According to harmonic transition-state theory on r2SCAN+rVV10//rev-vdW-DF2, the reaction Ir(MeCp)(cod)* → Ir(MeCp)* + cod* on Ir(211) precovered with 1.1 (MeCp) per nm² (1.82 nm² cell, cod: 1,5-cyclooctadiene) (remark: the same calculation in rev-vdW-DF2 missed its lab check on clean surfaces' barriers; an adsorbate's ring lies on the surface, and has nearly left its metal; DFT didn't follow the whole path; may be too fast, as any rise to the separated fragments isn't counted) has a log10 of the forward rate constant in s⁻¹ (200 °C) of 6.2, a log10 of the forward rate constant in s⁻¹ (300 °C) of 7.5 and a log10 of the forward rate constant in s⁻¹ (400 °C) of 8.4.